Calculated properties

Calculations on orthorhombic Sc4Sb3P (space group Cmmm, #65) with DFT (r2SCAN) yield a Sc 3d orbital occupancy per atom of 1.8, an occupied Sc 3d band centre relative to EF of -2.30 eV, a Sb 5s orbital occupancy per atom of 1.6, an occupied Sb 5s band centre relative to EF of -9.33 eV, a Sb 5p orbital occupancy per atom of 4.0 and an occupied Sb 5p band centre relative to EF of -2.48 eV.
Calculations on Ni9Sn2Sb (space group P4/mmm) with DFT (r2SCAN) yield a Sb 5s orbital occupancy per atom of 1.6, an occupied Sb 5s band centre relative to EF of -11.06 eV, a Sb 5p orbital occupancy per atom of 3.5 and an occupied Sb 5p band centre relative to EF of -5.53 eV.
With r2SCAN+rVV10, we obtain for triclinic C10H13Cl2N3O4 (space group P-1, #2) a C 2p orbital occupancy per atom of 2.5, an occupied C 2p band center relative to the valence band maximum of -5.22 eV, a H 1s orbital occupancy per atom of 0.5, an occupied H 1s band center relative to the valence band maximum of -6.41 eV, an O 2p orbital occupancy per atom of 4.9 and an occupied O 2p band center relative to the valence band maximum of -3.36 eV.
With DFT (r2SCAN), we obtain for CsNiHfS3 (space group Cmcm) a Cs 5p orbital occupancy per atom of 6.0, an occupied Cs 5p band centre relative to EF of -9.27 eV, a Ni 3d orbital occupancy per atom of 8.7, an occupied Ni 3d band centre relative to EF of -2.09 eV, a Hf 5d orbital occupancy per atom of 2.8 and a S 3p orbital occupancy per atom of 4.8.